With LDA, we obtain for W<sub>2</sub>MoCo<sub>3</sub> (Pmm2) a density of states within about 0.2 eV of the Fermi level of 1.161 states/eV per atom.
Calculations on Hf3NbCN2 (Imm2) with optB88-vdW yield a density of states within about 0.2 eV of the Fermi level of 0.450 states/eV per atom.
With HSE06, we obtain for the (010) surface of Sr3NiAu (C2/m) (8.2 Å film) a density of states within about 0.2 eV of the Fermi level of 0.544 states/eV per atom.
Calculations on Y<sub>3</sub>PSb<sub>2</sub> (110) (I4/mmm) (11.9 Å thick film) with MS-B86bl yield a density of states within about 0.2 eV of the Fermi level of 0.094 states/eV per atom.
With GGA-PBEsol, we obtain for a (010) film of Co5NiGa6 (about 12 Å thick ({110} on the underlying cubic axes), with Rh for the outermost Co) a density of states within about 0.2 eV of the Fermi level of 0.458 states/eV per atom.
Calculations on AuAg<sub>3</sub> (010) (Cmcm) (9.9 Å thick film) with rMS-RPBEl (remark: doubtful) yield a density of states within about 0.2 eV of the Fermi level of 0.302 states/eV per atom.
Calculations on MgVN<sub>2</sub> (11-20) (R-3m) (4.3 Å thick film) with LDA yield a density of states within about 0.2 eV of the Fermi level of 0.352 states/eV per atom and a largest spin moment on one atom of 0.004 μB.
With r²SCAN, we obtain for Ti<sub>2</sub>Co<sub>2</sub>In (P4/mbm) a density of states within about 0.2 eV of the Fermi level of 0.738 states/eV per atom.
Calculations on Co<sub>4</sub>Pt<sub>5</sub>Zn (110) (P4/mmm) (5.7 Å thick film) with HSE06 (remark: doubtful: the cells may be in different spin or electronic states, so their differences needn't come from the stated change) yield a density of states within about 0.2 eV of the Fermi level of 0.310 states/eV per atom, a spin polarisation near the Fermi level of -28.09 % and a largest spin moment on one atom of 2.610 μB.
Calculations on Y<sub>4</sub>ScSe<sub>4</sub> (I4/m) with HSE06 yield a density of states within about 0.2 eV of the Fermi level of 0.602 states/eV per atom.
With MS-B86bl, we obtain for SrY<sub>2</sub>S<sub>3</sub> (P-3m1) a density of states within about 0.2 eV of the Fermi level of 0.317 states/eV per atom.
Calculations on the (111) surface of Mg3Ga (Pm-3m) (10.0 Å film) with HSE06 (remark: doubtful) yield a density of states within about 0.2 eV of the Fermi level of 0.287 states/eV per atom.
With GGA-PBEsol, we obtain for the (001) surface of CrRh2Te4 (C2/m) (11.8 Å film) a density of states within about 0.2 eV of the Fermi level of 0.783 states/eV per atom, a spin polarisation near the Fermi level of 3.73 % and a largest spin moment on one atom of 2.632 μB.
With WC, we obtain for ZrTiPdIn (P4mm) a density of states within about 0.2 eV of the Fermi level of 1.049 states/eV per atom and a mean Fermi velocity of 2.584 10⁵ m/s.
Calculations on CaScAu<sub>4</sub> (110) (P4/mmm) (10.1 Å thick film) with WC yield a density of states within about 0.2 eV of the Fermi level of 0.557 states/eV per atom.
Calculations on bcc tantalum (001) (11.5 Å thick film) with GGA-PBEsol yield a density of states within about 0.2 eV of the Fermi level of 1.056 states/eV per atom.